At the r²SCAN+rVV10 level, the reaction Ga-O + HCl → Ga-Cl + H-O of one molecule with one Ga-O bond in Ga2O3 in non-crystalline form (breaking one 1.84 Å bond, chosen for its low saddle-point energy, between an attacked Ga with 4 O ligands and a leaving O linking 3 Ga at 94° and 118° to the bond) (remark: a learned potential made the glass; other bonds change too; the molecule splits at another bond first; the attacked bond doesn't fully break) shows a ZPVE contribution to the reaction energy ΔEr (w.r.t. the gas-phase reactant and guest-free glass) of 0.15 eV.